(0001)-oriented wurtzite ZnO between short-circuited vanadium-terminated VN(111) electrodes, thickness 8 cation planes, NaCl-type VN strained to the film, monodomain by r2SCAN+rVV10 (remark: not checked against measurements; an electrode reconstructed; an interface reacted; carriers spilled into the film in r2SCAN+rVV10, so barriers and fields reflect a pinned band edge, not the interface) -> out-of-plane polarization in the film's middle as a share of the bulk's 104 %
(0001)-oriented wurtzite Al0.67Sc0.33N between short-circuited titanium-terminated TiN(111) electrodes, 8 cation planes thick, ordered alloy with zigzag chains of the rarer cation, rock-salt TiN strained to fit the film, abrupt single-domain model, with 1 N removed and 1 O added for each outermost cation at its top interface, polarized toward the top interface by r2SCAN+rVV10 (remark: not checked against measurements; the electrode is strained by up to 5.6%; a band edge is near the Fermi level in r2SCAN+rVV10, so carriers may spill into the film) -> out-of-plane polarization in the film's middle as a share of the bulk's 97 %
polar tetragonal (P4mm) BaTiO3(001) slab between the (001) faces of two short-circuited platinum electrodes, thickness 17 cation planes, BaO ends, fcc Pt electrodes strained to the ferroelectric, ideal sharp monodomain model, complete Sr replacement of the top interface's outermost cations, P pointing away from the top interface by r2SCAN+rVV10 (remark: not checked against measurements) -> out-of-plane polarization in the film's middle as a share of the bulk's 106 %
Pca2_1 Hf0.5Zr0.5O2(001) ferroelectric capacitor with RuAl(110) top and bottom electrodes in short circuit, 8 cation planes thick, ordered alloy, CsCl-type RuAl strained to fit the film, abrupt single-domain model, polarization counted from cubic fluorite, with 1 O added for each outermost cation at its top interface, polarized toward the top interface by r2SCAN+rVV10 (remark: not checked against measurements) -> out-of-plane polarization in the film's middle as a share of the bulk's 98 %
a shorted capacitor of wurtzite Ga0.67Sc0.33N (0001) between B-ended ZrB2(0001) electrodes, 8 cation planes thick, ordered alloy with zigzag chains of the rarer cation, AlB2-type ZrB2 strained to fit the film, abrupt single-domain model by r2SCAN+rVV10 (remark: not checked against measurements) -> out-of-plane polarization in the film's middle as a share of the bulk's 104 %
(0001)-oriented wurtzite Al0.86B0.14N between short-circuited silicon-terminated CoSi2(111) electrodes, 8 cation monolayers, zigzag cation ordering, C1 (fluorite) CoSi2 electrodes strained to the film's in-plane lattice, abrupt single-domain by r2SCAN+rVV10 (remark: not checked against measurements; the electrode is strained by up to 7.1%; an electrode reconstructed) -> out-of-plane polarization in the film's middle as a share of the bulk's 101 %
ferroelectric orthorhombic (Pca2_1) Hf0.5Zr0.5O2(111) sandwiched between short-circuited Rh(111) electrodes, 6 cation planes thick, ordered alloy, fcc Rh strained to fit the film, abrupt single-domain model, polarization counted from cubic fluorite, with 1/2 H added for each outermost cation at its top interface, polarized away from the top interface by r2SCAN+rVV10 (remark: not checked against measurements) -> out-of-plane polarization in the film's middle as a share of the bulk's 101 %
polar Pca2_1 HfO2(001) slab between the Ti faces of two TiN(111) electrodes shorted together, 8 cation planes thick, rock-salt TiN strained to fit the film, abrupt single-domain model, polarization counted from cubic fluorite, with 1 O added for each outermost cation at its top interface, polarized away from the top interface by r2SCAN+rVV10 (remark: not checked against measurements) -> out-of-plane polarization in the film's middle as a share of the bulk's 95 %
ferroelectric orthorhombic (Pca2_1) HfO2(111) sandwiched between short-circuited Ni(111) electrodes, 6-cation-layer monodomain film, abrupt interfaces, face-centered cubic nickel strained to match, cubic fluorite as the polarization reference by r2SCAN+rVV10 (remark: not checked against measurements) -> out-of-plane polarization in the film's middle as a share of the bulk's 100 %
ferroelectric Pca2_1 ZrO2(111) film sandwiched between Ru(0001) electrodes under short-circuit conditions, 6 cation planes thick, hcp Ru strained to fit the film, abrupt single-domain model, polarization counted from cubic fluorite, with 1/2 O removed and 1/2 F added for each outermost cation at its top interface, polarized toward the top interface by r2SCAN+rVV10 (remark: not checked against measurements) -> out-of-plane polarization in the film's middle as a share of the bulk's 108 %
ferroelectric Pca2_1 ZrO2(001) film sandwiched between W(110) electrodes under short-circuit conditions, 8 cation planes thick, bcc W strained to fit the film, abrupt single-domain model, polarization counted from cubic fluorite, with 1/2 F added for each outermost cation at its top interface, polarized toward the top interface by r2SCAN+rVV10 (remark: not checked against measurements) -> out-of-plane polarization in the film's middle as a share of the bulk's 102 %
polar Pca2_1 Hf0.5Zr0.5O2(001) slab between the Ta faces of two TaN(111) electrodes shorted together, 8 cation planes thick, ordered alloy, rock-salt TaN strained to fit the film, abrupt single-domain model, polarization counted from cubic fluorite, with 1/2 O removed and 1/2 F added for each outermost cation at its top interface, polarized away from the top interface by r2SCAN+rVV10 (remark: not checked against measurements) -> out-of-plane polarization in the film's middle as a share of the bulk's 108 %
wurtzite Al0.67Sc0.33N(0001) film sandwiched between two Mo(110) electrodes under short-circuit boundary conditions, 8 cation planes thick, ordered alloy with zigzag chains of the rarer cation, bcc Mo strained to fit the film, abrupt single-domain model, with Ru in place of the metal of the electrode's first plane at its top interface, polarized toward the top interface by r2SCAN+rVV10 (remark: not checked against measurements; an electrode reconstructed) -> out-of-plane polarization in the film's middle as a share of the bulk's 102 %
polar Pca2_1 Hf0.5Zr0.5O2(001) slab between the O faces of two RuO2(100) electrodes shorted together, 8 cation planes thick, ordered alloy, rutile RuO2 strained to fit the film, abrupt single-domain model, polarization counted from cubic fluorite, with 1 O added for each outermost cation at its top interface, polarized away from the top interface by r2SCAN+rVV10 (remark: not checked against measurements) -> out-of-plane polarization in the film's middle as a share of the bulk's 61 %